MoO₂(acac)2 on Mo(321) bearing 5.4 Al per square nanometre, 1.67 nm² cell, acac: acetylacetonate by rev-vdW-DF2 -> adsorbate net charge from Bader charge analysis -4.26 e, ΔΦ_ads -0.96 eV, upper end of the adsorbate's harmonic vibrational spectrum 3112 cm⁻¹
clean TiN(100) surface, W atom (bonded to O and 4 Cl, and to N of the surface) of intact adsorbed WOCl4, surface concentration Γ = 0.86 nm⁻² by RPBE ΔSCF on r2SCAN+rVV10 geometries (remark: its lab check passed, but had no case like this; its calibration, in a metal, may not carry over; less sure for a transition metal in a compound) -> BE(W 4f7/2) relative to the Fermi edge with single-line experimental calibration 32.90 eV
AlN, nearest-neighbor Li_Al–Sc_Al pair, charge -1, spin 1/2, about Cs symmetry, nucleus: N with 2 Al at 1.85 Å, 1 Sc at 2.05 Å and 1 Li at 2.29 Å, with the most spin by hybrid DFT (HSE06) -> ¹⁴N isotropic hyperfine coupling constant 20.6 MHz, axial part b of the ¹⁴N hyperfine interaction (A∥ = a_iso + 2b) 33.1 MHz, quadrupolar coupling constant CQ for nitrogen-14 5.77 MHz, EFG asymmetry parameter η 0.26, N↑ − N↓ in the atom's Voronoi cell 0.719 electrons, integrated s spin density inside the atomic PAW sphere 0.016 electrons
Zn₂SnO₄ (P₄₁₂₂) doped with 1.5×10^21 cm^-3 Sb on Zn sites (6.25% substitution), periodic neutral impurity centers of point group 2, first coordination shell of 4 O, pristine r2SCAN lattice vectors, non-SOC calculation by DFT (r2SCAN) (remark: the same calculation in HSE06 missed its lab check) -> computed carrier-induced bandgap shift at matched electron density (undoped host, uniform neutralising background) -0.021 eV, optical band gap widening (undoped host, same electron concentration, jellium background) 1.362 eV, electron optical effective mass (undoped host, same electron concentration, jellium background) 0.469 m0, unscreened plasma frequency of the undoped host with the same number of electrons in a jellium background 2.13 eV
gaseous PH2(iPr), name: isopropylphosphine by binary-encounter-Bethe (BEB) theory on G0W0 levels//ωB97X-D3(BJ) (remark: not checked against measurements) -> electron energy at which the ionization cross section peaks 68 eV
α-quartz SiO₂, nearest-neighbor Sn_Si–Vac_Si pair, μ_tot(q = -2) = 0 μB, μ_tot(q = -3) = 1 μB by DD-r2SCAN (remark: the same atoms are lower as another defect; a lower electronic state was found; it has rearranged away from the named sites; one charge is never the lowest (negative U); an unsure charge correction; from an extrapolated curve; such values missed their lab check) -> structural relaxation energy of the q = -3 state from the atomic positions of the q = -2 state 4.25 eV
β-Si3N4(10-10) with 4.5 NH2 and 4.5 NH per nm², etch step (*N)Si(OH)3 + H2O(g) → *NH + Si(OH)4(g) (H2O breaking the last Si-N back bond; once the site has reacted with 2 H2O; the site also has a dative bond to *NH2), 1.32 nm² cell by r2SCAN+rVV10 -> outward surface dipole change per cell from before to after the step, with any gas-phase product removed 0.17 e Å
wurtzite GaN (P63mc), B on Ga's site next to Be on Ga's site, in its lowest form at each charge by DD-r2SCAN (remark: the pair may not be bound; not checked against measurements) -> defect relaxation volume in charge state -1 at EF = E_VBM -19.2 Å3, trace of the relaxation volume tensor for q = -1, EF at the CBM -25.2 Å3, change in formation energy per unit tensile biaxial strain in the (001) plane for charge state -1 with the Fermi level at the valence band maximum 427 meV/%, strain sensitivity of the defect formation energy under [100] uniaxial tensile stress, signed minimum over orientations (q = -1, Fermi level at VBM) 137 meV/%, maximum strain derivative of the defect formation energy over orientations, uniaxial tension along [100], charge state -1, Fermi level at the VBM 147 meV/%
F(ads) on tetragonal WSi₂(112) with Si termination and 4.8 O(ads) per nm² already present, 1.24 nm² surface supercell by rev-vdW-DF2 (remark: this method missed its lab check on clean surfaces; the surface itself rearranges) -> E_ads (negative if bound) -5.91 eV, ΔE_ads relative to the clean surface (positive = weaker adsorption) -0.25 eV
YAG (Y₃Al₅O₁₂) (Ia3̄d), Feᵢ defect by DFT (r2SCAN) (remark: a lower state may be missing) -> on-site magnetic moment of Fe in the +2 charge state, integrated over the PAW sphere 3.47 Bohr magnetons, on-site magnetic moment of Fe in the +1 charge state, integrated over the PAW sphere 2.73 Bohr magnetons, on-site magnetic moment of Fe in the -1 charge state, integrated over the PAW sphere 1.22 Bohr magnetons
Si(111), with one CH3 on each top Si atom, one impact of a neutral 50 eV Ar atom, incident along the normal, aimed at a point 0.1 Å from the highest Si atom, on a line that passes 0.96 Å from H 2.3 Å above the top and 0.99 Å from H 2.3 Å above the top, slab at 0 K, depths below the host's highest atom, negative above it by r2SCAN molecular dynamics (remark: one trajectory, not a mean) -> substrate kinetic energy Ek at 0.8 fs 0.00 eV, substrate kinetic energy Ek at 5 fs 0.00 eV, substrate kinetic energy Ek at 9.2 fs 0.10 eV, substrate kinetic energy Ek at 13.7 fs 3.19 eV, substrate kinetic energy Ek at 14.7 fs 4.99 eV, substrate kinetic energy Ek at 19.7 fs 12.03 eV
HfO₂(1̄11) (monoclinic, hydroxylated, terminal OH 2.3/nm², bridging OH 2.3/nm²), band of the bend of OH bonded to Hf and Ru (mixed with the antisymmetric Ru-C stretch of CH bonded to two C and Ru; the lower in wavenumber of 2 such; one mode per cell) at the reacting site after the step O-H* + Ru(EtCp)(dmpd) → O-Ru(EtCp)* + Hdmpd (dmpd = 2,4-dimethylpentadienyl), 1.3 nm² supercell by r2SCAN+rVV10 (remark: such values missed their lab check in r2SCAN+rVV10; the product may have lower forms) -> harmonic frequency ω 392 cm⁻¹, ν̃_harm with H replaced by ²H 352 cm⁻¹